Dy₂Mn₃Si₅ in P4/mnc by DFT-r2SCAN => density of electronic states at εF 0.40 per eV per atom
Sc3Hf2In3 in Immm by DFT-r2SCAN => density of electronic states at εF 0.62 per eV per atom